compound  symmetry  system  method  remark  result
Er2RhSi2B(011)  Fddd  -  r2SCAN+rVV10  -  electron work function 4.12 eV
AgZn2GaTe4 (silver zinc gallium telluride)  I-42m  -  r2SCAN+rVV10  -  density 5.84 g cm⁻³; formation energy ΔE_cp relative to the most competing phases 5 meV per atom; cohesive energy of the solid 2.86 eV atom⁻¹
SnGe17As2  R3m  -  a learned potential, on slabs that it relaxed and DFT didn't  -  area-weighted surface energy of the Wulff shape (MLIP-relaxed slabs, no DFT relaxation) 0.55 J m⁻²; area fraction of the dominant facet family in the Wulff shape (MLIP-relaxed slabs, no DFT relaxation) 68 %; flatness of the Wulff construction from slabs optimized with a machine-learned interatomic potential and not with DFT 4.02; elongation of the Wulff polyhedron based on surface slabs relaxed by a machine-learned force field instead of DFT 1; Wulff shape sphericity (MLIP-relaxed slabs, no DFT relaxation) 0.67
Rb2PtSe2  Immm  -  r2SCAN+rVV10  -  net magnetization 0.00 μ_B/atom
Cu3Ni16O19 (copper nickel oxide)  R3  ion: O, by: vacancy, directions: 1  r2SCAN+U (on a learned potential's structures, which DFT didn't relax again where its forces were small, with any size correction from that potential's own relaxations)  here with no correction for the supercell's size  diffusion barrier of oxygen vacancies along the easiest route 4.43 eV
CuGaSi2O6  C2/c  -  DFT-r2SCAN  -  density 4.56 g cm⁻³; formation energy ΔE_cp relative to the most competing phases 111 meV per atom; cohesive energy of the solid 5.62 eV atom⁻¹
Ti3CH2  R3m  -  DFT-r2SCAN  -  bulk modulus K 160 GPa
Al2SnS4 (aluminum tin sulfide)  I4  -  DFT-r2SCAN  -  bulk modulus K 27 GPa
LuSc2N (lutetium scandium nitride)  P63/mmc  -  DFT-r2SCAN  -  ΔH_f -1.02 eV atom⁻¹
TlTi6O4N4  P21/m  -  DFT-r2SCAN  -  rigidity modulus 45 GPa; elastic modulus 120 GPa
CdSnF6  Pn-3  -  r2SCAN+rVV10  -  bulk modulus K 25 GPa
Ti35VBeGe35 (titanium vanadium beryllium germanide)  P1  -  DFT-r2SCAN  the magnetic order is undecided  net magnetization 0.00 μ_B/atom
orthorhombic SmMnO3  -  -  r2SCAN+U  4f moments left out  net magnetization 0.80 μ_B/atom
BiZnO2F  P4mm  -  DFT-HSE06  -  calculated E_g^dir 3.84 eV
Cs8Hf2Zr2Ti11GeO35Te  P1  -  DFT-r2SCAN  -  rigidity modulus 26 GPa; elastic modulus 67 GPa
WSeS  P-3m1  -  r2SCAN+rVV10  -  net magnetization 0.00 μ_B/atom
MoSn16Ge15Si31As  P1  -  DFT-r2SCAN  -  volume 24.2 Å³ per atom
CuBO2  Fddd  -  DFT-r2SCAN  -  density 2.98 g cm⁻³; formation energy ΔE_cp relative to the most competing phases 309 meV per atom; cohesive energy of the solid 5.46 eV atom⁻¹
CrTiTaO6  Pc  -  r2SCAN+U  -  volume 10.6 Å³ per atom
AgCuZnSiTe4  I-4  -  DFT-HSE06  -  calculated VBM–CBM gap 1.64 eV
intermetallic PtCu(111)  Fd-3m  slab: large  DFT-r2SCAN  -  H2O adsorption energy (r2SCAN) -0.41 eV; NH3 adsorption energy (r2SCAN) -0.98 eV; E_ads(H2O) − E_ads(NH3) (r2SCAN) 0.58 eV
Ba4AgGa5Se12 (barium silver gallium selenide)  P-4  -  r2SCAN+rVV10  -  net magnetization 0.00 μ_B/atom
CaCdBe(SO4)F4  I-4m2  ion: Mn2+, site: Ca  r2SCAN+U, scaled to measurement  -  Mn²⁺ emission energy (r2SCAN+U) 2.74 eV
CaCu2O3 (calcium copper oxide)  Pmmn  -  r2SCAN+U+rVV10  -  ΔH_f -1.62 eV atom⁻¹